According to r2SCAN meta-GGA, MgCu2SiS2Se2 (C2) has an a-axis length of 11.84 angstrom, a b lattice parameter of 5.529 angstrom, a c of 5.542 angstrom, a crystal density of 4.130 g/cm³, an average nearest-neighbor distance ⟨d<sub>NN</sub>⟩ of 2.260 angstrom and a lattice parameter β (conventional cell) of 117.1 °. At the GGA-PBEsol level, Ta6Cu3Ag (Amm2) shows a density of states within about 0.2 eV of the Fermi energy of 0.586 states/eV per atom, a Voigt–Reuss–Hill shear modulus of 70.74 GPa, an isotropic Young's modulus in the Voigt–Reuss–Hill (VRH) scheme of 189.3 GPa, a Voigt-Reuss-Hill Poisson ratio ν<sub>VRH</sub> of 0.338, an aggregate compressional wave velocity V<sub>P</sub> of 4.453 km s⁻¹ and an aggregate shear-wave velocity V<sub>S</sub> of 2.205 km s⁻¹.